r2SCAN+rVV10 gives In<sub>2</sub>TaBr<sub>6</sub> (P-1, No. 2) a magnitude of the Ta spin magnetic moment with spin-orbit coupling of 0.56 μ_B. r2SCAN gives BaRhPuO6 (P-31c) a magnitude of the Pu spin magnetic moment with spin-orbit coupling of 1.21 μ_B. r2SCAN gives Ni<sub>2</sub>IrGa (F-43m, No. 216) a magnitude of the Ir spin magnetic moment with spin-orbit coupling of 0.24 μ_B and a total spin moment M<sub>spin</sub> with spin–orbit coupling (SOC) of 1.16 μB per formula unit. r2SCAN gives Ir<sub>2</sub>MnAl (P4/mmm, No. 123) a magnitude of the Mn spin magnetic moment with spin-orbit coupling of 3.82 μ_B.